First-principles data

quartz (SiO₂) [P3₂21], Ge–C defect pair (Ge(Si)–C(O)), charge -1, spin 1/2, about C1 symmetry, nucleus: C with 1 Si at 1.76 Å and 1 Ge at 1.82 Å, part of the defect and with the most spin by r2SCAN on HSE06 geometries → Voronoi spin population of the atom 0.818 electrons